PBEsol run on KSrCu2P2 in P-3m1 finished: resistivity of a square wire of width 8 nm at 300 K = 20.8 uOhm cm
PBEsol run on Y3InO in Pm-3m, #221 finished: resistivity of a square wire of width 8 nm at 300 K = 36.4 uOhm cm
PBEsol run on BaPtAs in P63/mmc finished: resistivity of a square wire of width 8 nm at 300 K = 58.1 uOhm cm
PBEsol run on Zr3CS2 in R-3m, #166 finished: resistivity of a square wire of width 8 nm at 300 K = 39.9 uOhm cm
PBEsol run on CsCaAuHg3 in P3m1, #156 finished: resistivity of a square wire of width 8 nm at 300 K = 43.3 uOhm cm
PBEsol run on LaYCd2In2 in P3m1 finished: resistivity of a square wire of width 8 nm at 300 K = 64.4 uOhm cm
PBEsol run on Y3InN in Pm-3m, #221 finished: resistivity of a square wire of width 8 nm at 300 K = 48.0 uOhm cm
PBEsol run on Cu2Al3 in P-3m1, #164 finished: resistivity of a square wire of width 8 nm at 300 K = 24.2 uOhm cm